Computed values

bilayer of α-In2Se3 (fourfold side down) sliding from AbBcA BcCaB to AbBcA CaAbC stacking, sites lettered from the bottom, anions in capitals; rev-vdW-DF2 (remark: not checked against measurements; rough, as the gap is nearly or fully closed; a layer's own planes slip at some shifts, so it may keep its form only by symmetry; sensitive to the choice of valence shells; a change to the β form may be easier than sliding); sliding barrier (out of AbBcA BcCaB stacking) 29.81 meV per unit cell; sliding barrier per area (out of AbBcA BcCaB stacking) 2.092 meV/Å²; sliding barrier (out of AbBcA CaAbC stacking) 16.08 meV per unit cell
antiparallel bilayer HfSe2 sliding from AbC AcB to AbC BaC stacking, under a vertical pressure of 8 GPa, sites lettered from the bottom, anions in capitals; rev-vdW-DF2 (remark: not checked against measurements; sensitive to the choice of valence shells); barrier to relative in-plane translation of the layers 60.49 meV per unit cell; energy barrier per unit area for interlayer sliding 5.010 meV/Å^2; maximum interlayer shear stress 1161 MPa